amorphous InGaZnO4 (cooled at 3 K/ps), O atom (neighbours Ga at 1.84 Å (which has 4 O), Zn at 1.94 Å (4 O), In at 2.09 Å (5 O); 2.54 Å from the defect) at interstitial H (charge 0; as H on metal; nearest metals Zn at 1.8 Å, Ga at 2.7 Å, Zn at 2.8 Å, Ga at 3.1 Å and Ga at 3.2 Å) by LAK on r2SCAN geometries (remark: a learned potential made the glass; this form is never the stable one in HSE06) -> ¹⁷O isotropic hfcc -42.3 MHz, principal ¹⁷O HFCC (smallest in magnitude) -33.7 MHz, intermediate-magnitude ¹⁷O A-tensor principal component -33.9 MHz, ¹⁷O hyperfine coupling A_zz (largest-magnitude principal value) -59.5 MHz